| formula | space group | system | theory | remark | result | experiment |
|---|---|---|---|---|---|---|
| MnNiAl2(110) surface | No. 123 | film 5.9 angstroms in thickness | GGA-PBE | - | surface formation energy 1.8 J m-2 | - |
| B-Ta2O5 | C2/c | - | WC | - | m_h* (harmonic average over directions) 3.760 mₑ | - |
| ZnS | R3m | Sb substituting for S (site 1 of 3), 1 in 12 | HSE06 hybrid DFT | - | computed widest band gap in the vicinity of the Fermi level 1.985 eV; computed HOMO-LUMO energy gap ΔE_HL 0.000 eV | undoped ZnS (phase not stated): band gap = 3.6 eV (bulk) |
| SnGeSi4(010) surface | No. 44 | H-capped slab of thickness 8.1 Å | DFT-LDA | - | electron affinity χ 3.8 eV | - |
| rock-salt YAs | No. 225 | P-for-As substitution (P_As), 1-in-16 replacement | GGA-PBEsol | - | electronic DOS in a window of about ±0.4 eV centered on the Fermi energy 0.120 states/eV per atom | - |
| zinc-blende AlAs | No. 216 | neutral Al vacancy defect (Vac_Al), in the arsenic-rich limit, using a cell of 32 atoms | DFT-LDA | doubtful: it includes the strain energy of another functional's geometry | defect formation energy 3.5 eV | - |
| Li5Sn2(0001) surface | No. 166 | film 13.2 angstroms in thickness | LDA (VWN) | doubtful: it includes the strain energy of another functional's geometry | surface formation energy 0.9 J m-2 | - |
| ordered SrZr0.5Ti0.5O3(100) surface | No. 87 | film 8.5 angstroms in thickness | GGA-PBE | - | computed band-gap energy 2.9 eV | - |
| Sc2InN3 | No. 12 | neutral Sc antisite on the In site (Sc_In), 24-atom host supercell, chemical potentials taken from the elemental phases | GGA-PBEsol | - | defect formation energy -4.6 eV | - |
| ordered Ti0.5Zr0.5N | No. 123 | neutral Ti vacancy defect (Vac_Ti), 32-atom simulation cell | GGA-PBEsol | - | electronic DOS in a window of about ±0.4 eV centered on the Fermi energy 0.397 states/eV per atom | - |
| YTaO4 | P21 | (001) surface, 10.6 Å film | GGA-PBEsol | - | surface formation energy 1.8 J m-2 | - |
| Mg3Lu | - | (111)-oriented slab, ~10 Å thick, outermost Lu replaced by Y | DFT-LDA | - | WF 3.7 eV | - |
| Ca3PbF8 | P4/mmm | Bi substituting for Pb, 1 in 4 | PBE+D3(BJ) | doubtful: it includes the strain energy of another functional's geometry | ΔE_sub 2.5 eV | - |
| RuFe2(100) surface | No. 69 | film 7.2 angstroms in thickness | GGA-PBEsol | - | WF 3.7 eV | - |
| zinc-blende InP | F-43m | Si substituting for In, 1 in 16 | PET-MAD-S 1.6+D3(BJ) (machine-learned potential) | - | ΔE_sub 0.6 eV | - |
| Ag2NiSn | No. 129 | - | r2SCAN meta-GGA | - | ΔH_f 0.0 eV/atom | - |
| CoCu2Al | No. 166 | neutral Al vacancy defect (Vac_Al), 36-atom simulation cell | GGA-PBEsol | - | electronic DOS in a window of about ±0.4 eV centered on the Fermi energy 0.683 states/eV per atom; spin polarization ratio near the Fermi energy -46.34 %; total spin moment per cell 14.13 Bohr magnetons; largest atomic spin magnetic moment 1.635 Bohr magnetons | - |
| H4SnN2F2 | C2/m | - | HSE06@PBE | - | computed smallest direct gap 4.677 eV | - |
| 2H-PbI2 | - | - | DFT-LDA | - | computed smallest direct gap 1.981 eV | band gap = 2.32 eV (hexagonal, 298 K) |
| LuAl3O6 | R3 | neutral Lu vacancy, 40-atom cell | HSE06 hybrid DFT | - | computed widest band gap in the vicinity of the Fermi level 4.813 eV; computed HOMO-LUMO energy gap ΔE_HL 1.413 eV; total spin moment per cell 3 Bohr magnetons; largest atomic spin magnetic moment 0.630 Bohr magnetons | - |
| CuAu-ordered Ga0.5Al0.5As | No. 115 | neutral As interstitial (As_i), 32-atom host supercell, chemical potentials taken from the elemental phases | PBE+D4 | doubtful: it includes the strain energy of another functional's geometry | defect formation energy 3.2 eV | - |
| ordered Mg0.5Zn0.5S0.5Se0.5(11-20) surface | No. 156 | film 8.1 angstroms in thickness | PBE+U | - | valence band maximum below the vacuum level 6.2 eV | - |
| MoCo2 | No. 227 | Cu-for-Co substitution (Cu_Co), 1-in-16 replacement | GGA-PBEsol | doubtful | total spin moment per cell 5.287 Bohr magnetons | - |
| ordered Ge0.75Sn0.25(10-10) surface | No. 164 | H-capped slab of thickness 14.4 Å | HSE06 hybrid DFT | - | electron affinity χ 3.8 eV | - |